Computed values

| compound | symmetry | case | method | remark | result |
|---|---|---|---|---|---|
| 4H-SiC | P63mc | Ti substituting for C, 4H polytype, hexagonal (h) C site, charge +2, Ti relaxed off the site, like an interstitial beside a vacancy, no free-carrier scattering, averaged over directions | HSE06 (partly with r²SCAN force constants) + T-matrix and Boltzmann transport | the same calculation in r2SCAN missed its lab check on dopants that give free carriers; the defect's scattering is probably a little low; from a small supercell, whose images affect the defect strongly | k_L (300 K, defect conc. 1e17 cm⁻³) 469 W/mK; phonon thermal conductivity at room temperature and a defect density of 1 × 10¹⁸ cm⁻³ 447 W/mK; phonon contribution to the thermal conductivity at room temperature with 1 × 10¹⁹ defects per cm³ 335 W/mK; lattice contribution to the thermal conductivity at room temperature with 1 × 10²⁰ defects per cm³ 165 W/mK |
| amorphous multicomponent oxide with In, Ga and Zn cations in a mole ratio of 1:3:6 | - | Zn atom (bonded to 5 O; 3.63 Å from the defect) at an O vacancy holding one H (charge -1; as H on metal; the missing O was bonded to 1 In, 1 Ga and 2 Zn; nearest metals Ga at 1.9 Å, Zn at 2.0 Å, Zn at 2.3 Å, In at 2.9 Å and Zn at 3.5 Å) | r2SCAN | not checked against measurements; a learned potential made the glass; it may ionize in a larger cell; metals trap two of the electrons, and in HSE06 such forms are almost never as stable as charge +1; without the cell's charged background, about 0.2 eV higher per unit of positive charge; with the core hole its sign may differ | initial-state Zn 1s binding energy relative to the average for zinc in the defect-free film -0.04 eV; initial-state ΔBE(Zn 1s) vs. the same atom without the defect 0.04 eV |
| phosphosilicate glass with one P to eight Si (modelled as Si32P4O74) | - | one H2O molecule, at one cell's bottleneck, in a ring of 6 Si, 1 P and 7 O atoms, centred 2.32 Å from the nearest atom of the undisturbed glass, closest contact H to O 2.05 Å | r²SCAN on r²SCAN+rVV10 geometries | not checked against measurements; the glass is a bond-switching model; one of the path's saddles is unconfirmed, so the barrier may be too low | bottleneck energy of the easiest permeation path through the glass, relative to the permeant in vacuum 0.20 eV; energy barrier for diffusion along the easiest path through the glass (highest point minus lowest-energy site) 0.60 eV |
| the reaction SiOCH3* → CH3O* + Si* on Si-terminated NbSi2(10-12) | - | - | r²SCAN+rVV10//rev-vdW-DF2 | not checked against measurements | reaction energy at infinite separation of the adsorbed species -0.12 eV |